KCl, (001)-oriented slab, ~12 Å thick, outermost K replaced by Na by PBEsol → theoretical electronic band gap 4.62 eV